{"compound": "Ti4PbZnN2", "space_group": "No. 187", "system": "neutral Ti vacancy defect (site 1 of 2), 32-atom cell", "method": "HSE06", "N(E) within ~0.4 eV of EF [states/eV per atom]": 0.440}
{"compound": "NbTaTi2C4", "space_group": "No. 166", "system": "neutral Ta vacancy defect, 32-atom cell", "method": "BEEF-vdW", "N(E) within ~0.4 eV of EF [states/eV per atom]": 0.281}